Compound & Symmetry & Functional & Remark & Result \\
\hline
Nb2IrCo5 intermetallic & Amm2 & GGA-PBEsol & - & cell volume per atom 12.2 Å³ per atom \\
HfAgZn intermetallic & P4/nmm & PET-MAD-S 1.6 (machine-learned potential) & without LO-TO splitting & maximum zone-center phonon frequency (no LO-TO splitting) 167 1/cm \\